HSE06 (partly with r2SCAN force constants) + T-matrix and Boltzmann transport gives Ta on Al's site in wurtzite AlN (P63mc) (charge +1, 1 unpaired electron, no free-carrier scattering, 1e20 defects/cm³) (remark: the same calculation in r2SCAN missed its lab check on dopants that give free carriers; the defect's scattering is probably a little low; leaves out scattering by the defect's spin or reorientation; from a small supercell, whose images affect the defect strongly; the force constants are rough) a lattice thermal conductivity perpendicular to the c axis at 300 K of 98.9 W/m-K and a c-axis lattice thermal conductivity κL at 300 K of 107 W/m-K.

ωB97X-D3(BJ) predicts that the pre-reaction complex of the gas-phase ligand exchange WH(O)Cl3 + BH3 → WH2(O)Cl2 + BH2Cl (singlet spin state) has an entropy minus the summed entropies of the isolated reactants, all at 1 bar and 298 K of -164.1 J/(mol K), a W–B distance for the extra bond between the two reactants of 2.42 Å, a Mayer bond order for the additional inter-reactant W-B bond of 0.26, an O–B distance for the extra bond between the two reactants of 1.49 Å, a Mayer bond order for the additional inter-reactant O-B bond of 0.72 and a Hirshfeld charge of the first reactant fragment of 0.13 e.

HISS predicts that Ir on Ti's site in rutile TiO2 (P42/mnm) (net spin 3 μB at charge +2 and 2 μB at charge +1) (remark: depends on the cell's size; the host also self-traps holes; such values missed their lab check) has an Eem^vert (h⁺ capture, initial q = +1) of 0.35 eV and a vertical photoionisation energy for hole release from charge state +2 of 2.19 eV.

r²SCAN gives a Zn atom (bonded to 4 O; 2.81 Å from the defect) at interstitial H (charge +1; as a hydroxyl; nearest metals Zn at 2.5 Å, Zn at 2.5 Å, Zn at 2.5 Å, Zn at 2.8 Å and Zn at 2.8 Å) in a-GaZnO (Ga:Zn = 1:2) (remark: not checked against measurements; a learned potential made the glass; without the cell's charged background, about 0.2 eV higher per unit of positive charge; with the core hole its sign may differ) a Zn 1s BE shift (initial state only) vs. mean Zn BE of the defect-free film of 0.33 eV and an initial-state Zn 1s core-level binding energy shift relative to the same atom in the defect-free structure of 0.07 eV.

optB88-vdW//rev-vdW-DF2 gives NiHCl* + H* → NiCl* + H2* on Ni(111) (remark: this method puts whole depositions too far uphill) a reaction energy E_rxn, non-interacting separate adsorbates of 0.94 eV.

HSE06 gives an osmium-on-silicon substitution in 4H-silicon carbide (4H polytype, charge +2, spin 1, on the quasi-cubic site of Si, about C3v symmetry, nucleus: Os with 4 C at 1.94 Å, part of the defect and with the most spin) (remark: transition-metal guests' couplings missed their lab check; much of the isotropic part may be the PAW potential's error; the PAW potential made test molecules' isotropic parts too large; the orbital term is left out, and may be large; the isotropic part lacks core polarization; in a test radical the isotropic part was over 25% off the all-electron value) a principal value of A(¹⁸⁹Os) with the smallest absolute value of -164 MHz, an intermediate-magnitude principal value of the ¹⁸⁹Os hyperfine tensor of -178 MHz and a ¹⁸⁹Os A-tensor principal component (largest in magnitude) of -178 MHz.

LAK on r2SCAN geometries gives ZnO (P63mc) with Ce on 2.78% of the Zn sites (1.2×10²¹ cm⁻³) (periodic array of neutral dopants, at the undoped r2SCAN lattice, site symmetry m, no spin-orbit coupling) (remark: not checked against measurements; another form is close in energy, and other methods may prefer it) an atom-projected weight of Ce at the conduction band edge EC of 1.7 % and a conduction-band-edge spin splitting ΔEc (minority − majority) of 0.012 eV.

r2SCAN+rVV10 predicts that the band of the antisymmetric deformation of CH3 bonded to Si (6 modes per cell) at the reacting site before the step SiMe3* → SiMe2* + Me* (earlier: SiMe3(NMe2) dissociates at its bond to NMe2) on bare Ir(111) (1.0 nm² cell) (remark: such values missed their lab check in r2SCAN+rVV10) has a harmonic wavenumber of the lowest mode in the band of 1415 cm⁻¹ and an upper end of the band's harmonic frequency range of 1445 cm⁻¹.

RPBE//rev-vdW-DF2 predicts that the reaction Mo((CH3)3CN)2Cl2* → Mo((CH3)3CN)Cl2* + (CH3)3CN* on Mo(110) precovered with 5.7 CH3 per nm² (1.75 nm² cell) (remark: the barrier may be too high, as the path starts above the reactants' lowest state) has a TS energy vs. gas-phase reactant of 2.96 eV and a coverage-induced shift of the transition-state energy from its clean-surface value, both relative to the gas phase of 4.52 eV.

HSE06 gives Os on Hf's site in monoclinic HfO2 (P21/c) (charge +1, spin 3/2, about C1 symmetry, nucleus: O with 3 Hf at 2.06 to 2.13 Å, 2.77 Å from the atom with the most spin) a ¹⁷O hyperfine coupling (Axx + Ayy + Azz)/3 of -4.38 MHz, an A_dip(¹⁷O) (A∥ = A_iso + 2A_dip) of -1.97 MHz, an electric quadrupole interaction constant eQV_zz/h of O-17 of 1.77 MHz, a quadrupolar asymmetry parameter ηQ of 0.34, a net unpaired spin inside the atomic Voronoi polyhedron of 0.034 electrons and a local s-channel spin population (PAW-sphere projection) of 0.002 electrons.

HISS gives a copper-on-hafnium substitution in zircon-type hafnium silicate (spin magnetic moments of 4 and 3 μB in charge states +1 and 0, respectively) (remark: the same atoms are lower as another defect; the spin is unsure; this method missed its lab check) a (0/+) donor level above the valence band of 1.14 eV and a (0/+) donor level below the conduction band of 7.07 eV.

LAK on r2SCAN geometries gives a Ga atom (bonded to 4 O at 1.83 to 1.86 Å) (the lower in coupling of 2 such) in amorphous Ga-Zn oxide (Ga:Zn = 5:1) (defect-free, quenched sample 6) (remark: such values missed their lab check; a learned potential made the glass) a ⁷¹Ga quadrupole coupling constant (C_Q) of -12.6 MHz.

r2SCAN+rVV10 gives a single Au adatom on Cu(100) under 1.5% of biaxial tension (remark: not checked against measurements) an Ed (hopping, easiest direction) of 0.636 eV and an Ea (exchange mechanism, adatom with surface atom) of 0.793 eV.

r²SCAN gives an O atom (neighbours Zn at 1.91 Å (which has 3 O), Zn at 1.98 Å (4 O), Zn at 2.05 Å (4 O), In at 2.27 Å (5 O); 1.65 Å from the defect) at an O vacancy (charge +2; the missing O was bonded to 4 Zn; nearest metals Zn at 1.9 Å, Zn at 2.2 Å, Zn at 2.5 Å, Zn at 2.5 Å and Zn at 3.3 Å) in a-InZnO (In:Zn = 1:5) (remark: not checked against measurements; a learned potential made the glass; without the cell's charged background, about 0.2 eV higher per unit of positive charge; with the core hole its sign may differ) an O 1s BE shift (initial state only) vs. mean O BE of the defect-free film of 0.87 eV and an initial-state O 1s core-level binding energy shift relative to the same atom in the defect-free structure of 1.28 eV.

ωB97X-D3(BJ) gives the pre-reaction complex for the gas-phase abstraction reaction Ta(CH3O)5 + F → Ta(CH3O)4(HCHO) + HF (doublet state) a C-H bond length (bond that breaks during the reaction) of 1.10 Å, a C-H Mayer bond order (bond broken by the reaction) of 0.95, a d(F–H) for the bond formed by the reaction of 2.30 Å and a Mayer bond order of the new F–H bond made by the reaction of 0.00.

r2SCAN+rVV10 gives the etch step (*O)2Si(OH)2 + H2O(g) → (*O)Si(OH)3 + *OH (H2O breaking the Si-O back bond, with a neighbouring group of the surface as the proton's relay; once the site has reacted with 1 H2O) on α-cristobalite SiO2 (101) slab, NH2 coverage 4.9 nm⁻² (computational cell spanning 1.63 nm² in the surface plane) (remark: the surface is metastable, as it has a lower form; charges from the smooth valence density) a summed Bader partial charge of the atoms supplied by the gas (after reaction, before product desorption) of -0.35 e.

ωB97M-V/SMD//B3LYP-D4 predicts that the reaction SiH3-H + OH⁻ in water with N(CH3)4⁺, breaking the Si-H bond (extra explicit H2O: 3, etchant: 1 mol/L, preassociated, mechanism: associative) (remark: this method missed its lab check; the change with temperature is unreliable; rough, as its top isn't a saddle) has an activation free energy at 80 °C (largest rise from the reactants or any earlier minimum) of 52.3 kJ mol⁻¹ and a log10 k (Eyring, per bond, k in s⁻¹, 80 °C, 1 M preassociated etchant) of 5.1.

HSE06 gives a zinc-on-silicon substitution in zincblende Si0.5Ge0.5 (F-43m) (an ordered alloy, charge 0, spin 1, about C3v symmetry, nucleus: Ge with 4 Si at 2.40 to 2.41 Å, 3.91 Å from the atom with the most spin, mean of 6 alike) (remark: probably depends on the cell's size; the isotropic part lacks core polarization) a ⁷³Ge isotropic HF parameter a of -1.04 MHz and a b(⁷³Ge) (hyperfine tensor with A∥ = a + 2b) of -0.96 MHz.

r2SCAN+rVV10 predicts that one V atom on free-standing monolayer 1H-MoS2 with Re in place of one Mo (at the transition state for passing through) has a r_min(V–S) of 2.34 Å and a deformation energy of the sheet of 4.81 eV.

r2SCAN+rVV10//rev-vdW-DF2 gives the reaction Ru(acac)2(CO)2* → Ru(acac)2(CO)* + CO* on Al-terminated RuAl(100) precovered with 1.9 CH3CH(CH2)CH3 per nm² (1.61 nm² cell, acac: acetylacetonate) (remark: the same calculation in rev-vdW-DF2 missed its lab check on clean surfaces' barriers) an activation energy from the adsorbed reactant of 0.86 eV and a TS energy vs. gas-phase reactant of -3.57 eV.

rev-vdW-DF2//r2SCAN+rVV10 predicts that the reaction N-Ga(NMe2)2* + NH3 → N-Ga(NH2)(NMe2)* + HNMe2 (co-reactant's ligand exchange; following N-H* + Ga(NMe2)3 → N-Ga(NMe2)2* + HNMe2; the grafted Ga is bonded to one NH and one NH2 of the surface) on NH2/H-terminated GaN(10-10) (one NH2 per surface Ga, one H per surface N) (calculated in a cell of 0.99 square nanometers) (remark: r2SCAN+rVV10 missed its lab check on barriers; a higher saddle may lie on the way; the path ends above the lowest product, and the step's own rise may be far lower) has an overall barrier Eb (biggest climb from any state to a downstream state, up to and including desorption) of 1.35 eV.

HSE06 gives a Ge dangling bond (backed by three Ge) with added SH near the HfO2/Ge(001) interface (depth 0.6 Å in the Ge, lower (001) face against HfO2, interface 2) (remark: one site in one model; the site was built around H, so may be tight; a lower structure may be missing; the passivant also bonds to other atoms; includes a wider rearrangement of the stack; a nearby site is lower; a lower state of another sort isn't counted; its depth differs with its charge; not checked against measurements) an E_bind (>0 = bound) relative to free SH•, charge 0 before and after of 3.09 eV, a ΔEb (positive if bound) relative to a free SH radical for EF = E_VBM(Ge) of 3.05 eV, an Eb relative to an isolated SH radical (positive if bound), EF at midgap of Ge of 2.72 eV and an E_bind (gas-phase SH radical reference, >0 = bound), EF = E_CBM of Ge of 2.39 eV.

DD-PBE0 on HSE06 geometries gives calcium in an interstitial position in c-silicon (charge 0, spin 1, about C3v symmetry, nucleus: Si with 4 Si at 2.33 to 2.49 Å and 1 Ca at 2.82 Å, 2.82 Å from the atom with the most spin, mean of 3 alike) (remark: probably depends on the cell's size; rough, as it's sensitive to the k-mesh; the isotropic part lacks core polarization) a Fermi-contact hyperfine coupling a for silicon-29 of 0.64 MHz and an anisotropic ²⁹Si hyperfine constant b (A∥ = a + 2b) of -2.08 MHz.

DD-r2SCAN predicts that a vacancy–zirconium defect pair (v_O–Zr_Sc) in cubic scandia (Ia-3) (most favourable atomic arrangement for each defect charge) (remark: not checked against measurements) has a lowest diagonal component of the elastic dipole tensor in its principal axes, for charge state -1 and a Fermi level at the valence band edge (positive if it swells the crystal) of 3.0 eV, a middle eigenvalue of the elastic dipole tensor, charge state -1, EF at the valence band maximum (positive for lattice expansion) of 3.8 eV and a largest elastic dipole eigenvalue at charge -1, Fermi energy at the valence-band maximum (positive if the lattice expands) of 7.5 eV.